Calculated properties

r2SCAN gives an In atom (with a share of the trapped electrons; neighbours O at 2.20, 2.24, 2.25 and 2.26 Å; nearest metal In at 2.98 Å; 2.81 Å from the defect) at interstitial H (charge -1; as a hydroxyl; nearest metals Zn at 2.5 Å, Zn at 2.7 Å, In at 2.8 Å, In at 2.8 Å and In at 2.9 Å) in amorphous indium zinc oxide with an atomic In:Zn ratio of 5:1 (remark: not checked against measurements; a learned potential made the glass; it may ionize in a larger cell; metals trap two of the electrons, and in HSE06 such forms are almost never as stable as charge +1; without the cell's charged background, about 0.2 eV higher per unit of positive charge; with the core hole its sign may differ) an initial-state In 1s binding-energy shift (relative to its element's mean in the defect-free film) of 0.95 eV and an initial-state In 1s binding-energy shift (relative to the same atom without the defect) of 0.47 eV.

r2SCAN gives an In atom (bonded to 6 O; 3.19 Å from the defect) at an O vacancy holding two H (charge +2; as one H on metal and a hydroxyl; the missing O was bonded to 1 In and 2 Ga; nearest metals Ga at 1.9 Å, In at 2.2 Å, Ga at 2.5 Å, Ga at 2.8 Å and Ga at 3.6 Å) in amorphous In-Ga oxide (In:Ga = 1:2) (remark: not checked against measurements; a learned potential made the glass; without the cell's charged background, about 0.2 eV higher per unit of positive charge; with the core hole its sign may differ) an initial-state In 1s binding-energy shift (relative to its element's mean in the defect-free film) of -0.01 eV and an initial-state In 1s binding-energy shift (relative to the same atom without the defect) of 0.01 eV.